Simulation summary

We ran ωB97M-V//r2SCAN+rVV10 with a CCSD(T) cluster correction on the reaction Si-H* + SiMe3(OEt) → Si-SiMe3* + EtOH (ligand exchange on a hydrogen-ended surface) on Si(100)-2×1 with both atoms of every dimer capped by a single H (1.18 nm² simulation cell) (remark: not checked against measurements) and found that its activation energy from the adsorbed state is 2.11 eV, its apparent activation energy (TS relative to the separated reactants) is 1.64 eV, its barrier for the back reaction of the adsorbed products is 1.39 eV and its overall activation energy, largest rise from any state to a later one, with desorption included is 2.11 eV.
When the reaction C2H2N3* + H2 → triazole + H* at a full inhibitor layer of 1,2,4-triazole (bound by triazole + OH* → C2H2N3* + H2O; 3.4 per nm²) on a-SiO2 slab with 4.1 surface OH per nm² (1.45 nm² periodic slab model) is calculated with rev-vdW-DF2//r2SCAN+rVV10 (remark: r2SCAN+rVV10 missed its lab check on layers' densities and losses; one patch of a glass that a learned potential made; the slab has a lower form), the activation barrier from the adsorbed state is 1.32 eV, the apparent barrier (transition state vs. separated reactants) is 1.20 eV, the ΔE_rxn (separated reactants → adsorbed products) is -0.03 eV, the reaction energy from the separated reactants to the separated products is 0.61 eV and the by-product desorption energy is 0.64 eV.